compound, symmetry, case, theory, remark, result
cubic copper oxide Cu2O, "Pn-3m, cubic", "Pd diffusing interstitially, path: the lowest for long-range travel, charge 0", DD-r2SCAN, a rival form or path lies close; not checked against measurements, "migration volume ΔV_m = ∂E_m/∂P -2.5 Å^3; rate of change of the diffusion barrier with equibiaxial tensile strain in the (001) plane, lowest value over orientations -53 meV/%; highest slope of migration energy vs. tensile biaxial strain in the (001) plane among hop orientations 36 meV/%; (∂E_m/∂ε)_min over orientations, uniaxial stress along [110], tension positive -66 meV/%; max. dE_m/dε over orientations (uniaxial stress ∥ [110], tensile ε > 0) 37 meV/%"
bare monoclinic HfO2(001), -, "ordered monolayer of the carboxylic acid C7HF5O2 (R-COOH → RCOO* + H*, R = pentafluorophenyl, H* on a surface anion), 2.53 molecules per nm², 2 per cell", rev-vdW-DF2, includes a rearrangement of the surface, "average number of bonds between adsorbate and surface, N_b 2 per molecule; bond length ⟨r(O_mol–Hf_surf)⟩ 2.18 Å"
zinc-blende AlAs, F-43m, "O on As's site next to O on As's site, charge +2, C2v symmetry, local vibrational mode: the 3rd highest of 10 found about its light atoms, shared by the defect's O and O", RPBE at r2SCAN's lattice, further local modes may be missing, "ω_harm (64-site cell, 1 k-point) 464 cm^-1"
hexagonal La2O3, P-3m1, "Sn on La's site, charge -2, spin 1/2, about C1 symmetry, nucleus: Sn with 3 O at 2.27 to 2.31 Å, part of the defect and with the most spin", HSE06, this charge is never the stable one, spin-up minus spin-down electron count in the atom's Voronoi cell 0.411 electrons; PAW-sphere s spin population of the atom -0.009 electrons; spin-up minus spin-down p occupation in the atom's PAW sphere 0.215 electrons; d-orbital spin population in the atom's PAW sphere 0.008 electrons; f component of the site's PAW-sphere spin magnetisation 0.002 electrons
monoclinic indium gallium zinc oxide InGaZnO4, "P2/m, monoclinic", "W at the In position adjacent to N at the O position, Ga and Zn ordered in rows, charge +1, spin 1/2, on the In site with 6 O at a mean 2.19 Å and the O site with 1 Ga and 3 In at a mean 2.15 Å, about Cs symmetry, nucleus: In with 6 O at 2.15 to 2.23 Å, 3.32 Å from the atom with the most spin, mean of 2 alike", r2SCAN on HSE06 geometries, sensitive to the k-mesh, indium-115 quadrupole coupling constant eQV_zz/h 171 MHz; spin-up minus spin-down electron count in the atom's Voronoi cell 0.025 electrons
wurtzite Al0.75Sc0.25N with Si on 2.08% of the cation sites and C on 2.08% of the anion sites, -, "stress-free, one quasi-random Al35Sc12SiCN47 cell, uniform polarization reversal through the layered hexagonal structure", PBEsol, the same calculation in r2SCAN+rVV10 missed its lab check; real films switch at far lower fields, "intrinsic coercive field for forward switching, from the steepest slope of the energy path 13.2 MV/cm; theoretical intrinsic coercivity from the steepest slope of the polarization-reversal path, backward 12.6 MV/cm"
amorphous Ta2O5 with 4.7 OH groups per square nanometer, -, "reaction O-H* + O-Hf(NMe2)3* → (O)2Hf(NMe2)2* + HNMe2 (later ligand exchange; following O-H* + Hf(NMe2)4 → O-Hf(NMe2)3* + HNMe2; the grafted Hf is bonded to one O and one OH of the surface), 1.27 nm² surface cell", RPBE//r2SCAN+rVV10, "r2SCAN+rVV10 missed its lab check on barriers; one patch of a glass that a learned potential made; the path ends above the lowest product, and the step's own rise may be far lower; the starting surface has a lower form", "max(E_j − E_i) over all states i and later states j of the reaction path, including the desorbed state 1.08 eV"
HfZrO4, Pc, "Al on Hf's site next to F on O's site, polar orthorhombic phase, Hf and Zr in alternate (001) planes, charge -1, spin 1/2, on the O site with 2 Hf and 1 Zr at a mean 2.11 Å, about C1 symmetry, nucleus: Zr with 7 O at 2.04 to 2.30 Å, 3.55 Å from the atom with the most spin", HSE06, "hardly checked against measurements for such a metal; the orbital term is left out, and may be large; the isotropic part lacks core polarization", ⁹¹Zr anisotropic hyperfine coupling constant b (A∥ = a + 2b) 0.58 MHz
"AlAs:Ge (F-43m, [Ge] = 1.4×10²¹ cm⁻³, 6.25% of the Al sublattice)", -, "neutral dopants on a regular lattice, r2SCAN cell of the dopant-free crystal, SOC off", HSE06 on r2SCAN geometries, not checked against measurements, "VBM shift upon doping, with host-core alignment -0.033 eV; spectral weight retained by the valence band edge 99 %; atom-projected weight of Ge at the valence band edge E_V 1.5 %; valence band edge spin splitting (minority minus majority) 0.028 eV; ΔE_C on doping (host-core aligned) -0.043 eV; unfolded spectral weight of the conduction band minimum 99 %"
Si, -, "O at an interstitial site adjacent to a substitutional N impurity, μ_tot(q = 0) = 1 μB, μ_tot(q = -1) = 0 μB", DD-r2SCAN, such values missed their lab check, "E_rel (q = 0, from the q = -1 geometry) 0.27 eV; S (q = 0, from the q = -1 geometry) 12; effective mode energy in charge state 0, one-dimensional 0/-1 configuration coordinate 23 meV; E_rel (q = -1, from the q = 0 geometry) 0.18 eV; S (q = -1, from the q = 0 geometry) 8.6; effective mode energy in charge state -1, one-dimensional 0/-1 configuration coordinate 21 meV"
a single Ag adatom on bare InP(110), -, -, transition-state theory on rev-vdW-DF2 with r2SCAN+rVV10's prefactor, the same calculation in r2SCAN+rVV10 missed its lab check on barriers, single-path hopping rate in the most favourable direction at 25 °C 1e+09 s⁻¹; single-path hopping rate in the most favourable direction at 100 °C 4.4e+09 s⁻¹; single-path hopping rate in the most favourable direction at 250 °C 2.3e+10 s⁻¹; single-path hopping rate in the most favourable direction at 400 °C 5.6e+10 s⁻¹
"NH3-assisted Si(NHSiH3)(NH2)2-NH2 + H2O reaction (aqueous Si–N cleavage, silicon nitride cluster model)", -, "extra explicit waters: 3, etchant: 1 M, mechanism: associative", ωB97M-V/SMD//B3LYP-D4, this method missed its lab check; ωB97M-V's Si-N barriers are far below those from measured etch rates, "gas-phase electronic contribution to the activation free energy at 25 °C 7.6 kJ/mol; continuum solvation term of the activation Gibbs energy ΔG‡ at 25 °C -12.6 kJ/mol; zero-point energy contribution to the Gibbs free energy of activation at 25 °C 11.8 kJ/mol; ΔH‡_thermal (25 °C, excl. ZPE) -7.9 kJ/mol; entropy term (-TΔS) of the free energy barrier at 25 °C 69.9 kJ/mol"
"4H-SiC(000-1), with one H on each top C atom, after adsorbing 2.0 HCl per nm²", -, 0.98 nm² cell, r2SCAN+rVV10, "a rebuilt layer, which a real surface needn't reach; on the hexagonally stacked one of this polytype's two terraces; this method missed its lab check on level shifts", valence-band maximum (VBM) of the upper half-slab on the absolute vacuum scale -5.42 eV; vacuum-referenced CBM projected on the upper half of the slab -2.49 eV
aluminum nitride AlN, -, "Ta at the Al position, μ_tot(q = +1) = 1 μB, μ_tot(q = 0) = 2 μB", r2SCAN, such values missed their lab check, "PL FWHM (0 K, electron capture, initial charge +1) 0.47 eV"
gas-phase abstraction Ir(EtCp)(CO)2 + H → Ir(cyclo[C(CH2CH2)CHCHCHCH])(CO)2 + H2, -, -, ωB97X-D3(BJ), -, "reaction entropy ΔS_r (298 K, 1 bar) 24.2 J/(mol K); ΣZPE(products) − ΣZPE(reactants) -13.3 kJ/mol"
orthorhombic nickel silicide Ni2Si, "Pnma, orthorhombic", "Os at the Ni position, most favorable crystallographically distinct site", RPBE on r2SCAN geometries, not checked against measurements, solution energy of Os relative to bulk Os and bulk Ni 0.67 eV
amorphous In-Ga-Zn oxide (In:Ga:Zn = 4:1:1), -, "Ga atom (bonded to 4 O; to 5 O without the defect; 3.94 Å from the defect) at an O vacancy (charge +2; the missing O was bonded to 3 In and 1 Ga; nearest metals Ga at 2.3 Å, In at 2.6 Å, In at 2.6 Å, In at 2.6 Å and Zn at 2.7 Å)", LAK on r2SCAN geometries, such values missed their lab check; a learned potential made the glass, ⁷¹Ga NMR quadrupolar coupling parameter C_Q 24.9 MHz
rutile GeO2, -, "missing O atom adjacent to N at the O position, charge 0, spin 1/2, about C2v symmetry, nucleus: Ge with 1 N at 1.88 Å and 5 O at 1.90 to 1.98 Å, 6.25 Å from the atom with the most spin", DD-PBE0 on HSE06 geometries, this charge is never the stable one, nuclear quadrupole coupling constant C_Q of ⁷³Ge -15.5 MHz; spin-up minus spin-down electron count in the atom's Voronoi cell 0.025 electrons
substitutional chlorine impurity (Cl_O) in an amorphous oxide of In and Zn in the atomic ratio 1:3, -, "averaged over sites, E_F = CBM, ½Cl2 and ½O2 references", r2SCAN, a learned potential made the glass; not checked against measurements; some sites trap no further electrons, ΔE_f (charge +1) 1.04 eV
NaCl-type AlN with 4.17% Be and 4.17% Ge substitution on the cation sublattice, -, "relaxed lattice parameters and positions (zero stress), one Al44Be2Ge2N48 SQS, no configurational averaging", r2SCAN+rVV10, this method missed its lab check, ΔE relative to wurtzite 359.0 meV per formula unit
(101) surface of α-cristobalite SiO2 with 4.9 Q³ silanols/nm², -, "band of the antisymmetric Ru-C stretch of CH bonded to two C and Ru (mixed with the skeletal bend at CH bonded to two C and Ru; one mode per cell) at the reacting site before the step O-Ru(C5H5)* + H2O → O-Ru(OH)* + CpH (earlier: RuCp2 binds at O-H and loses Cp as CpH), cell area 1.6 nm²", PBEsol, -, average bond length for the stretching mode 2.079 Å
near-interface N vacancy in HfO2/GaN(0001), -, "0.9 Å into GaN from interface 2, N-polarity (000-1) face of GaN touching HfO2, 3 bonds to Ga and 1 to Hf", HSE06, one site in one model; one charge is only metastable; this method missed its lab check; includes rebonding, "E_T,vert(-2→-3) − E_V(GaN) 4.21 eV; E_relax after vertical transition (-2 → -3) 0.83 eV; E_T,vert(-3→-2) − E_V(GaN) 2.59 eV; E_relax after vertical transition (-3 → -2) 0.79 eV; ΔQ between the relaxed geometries of charge states -2 and -3 6.9 amu^½ Å"
gas-phase reaction Hf(MeCp)2(CH3)2 + cyclo[OSiH2OSiH2] → Hf(OSiH2OSiH2(cyclo[C(CH3)CHCHCHCH]))(MeCp)(CH3)2, -, second reactant: a molecular model of a siloxane ring of two Si; surface modeled: silica, transition-state theory with Eckart tunneling on r2SCAN-D4//ωB97X-D3(BJ), "not checked against measurements; part of the path wasn't followed, so the barrier may be higher", "log10 k at 100 °C (high-pressure limit, k in cm³ molecule⁻¹ s⁻¹) -25.9; log10 k at 200 °C (high-pressure limit, k in cm³ molecule⁻¹ s⁻¹) -23.7; log10 k at 300 °C (high-pressure limit, k in cm³ molecule⁻¹ s⁻¹) -22.2; log10 k at 400 °C (high-pressure limit, k in cm³ molecule⁻¹ s⁻¹) -21.1"
hexagonal intermetallic CoSn, "P6/mmm, hexagonal", "glide on (0001) with slip vector 1/3[11-20], interplanar spacing 2.10 Å at the slip plane", PBEsol on r2SCAN geometries, not checked against measurements, "unstable stacking energy, atoms relaxed only perpendicular to the fault plane 1274 mJ/m²"